Within r²SCAN, a Ga atom (bonded to 5 O; 3.70 Å from the defect) at an O vacancy with one H 3.2 Å away (charge -1; as H on metal; the missing O was bonded to 2 In, 1 Ga and 1 Zn; the metals nearest to the vacant site are Ga at 1.5 Å, In at 1.9 Å, In at 2.1 Å, Ga at 3.7 Å and In at 3.8 Å) in amorphous InGaZnO_x (In/Ga/Zn molar ratio 4/1/1) (remark: such values missed their lab check; a learned potential made the glass; it may ionize in a larger cell; metals trap two of the electrons, and in HSE06 such forms are almost never as stable as charge +1; includes a lasting rearrangement of the glass) is found to have a nuclear quadrupole coupling constant C_Q of ⁷¹Ga of -19.1 MHz and an EFG asymmetry parameter η of 0.67.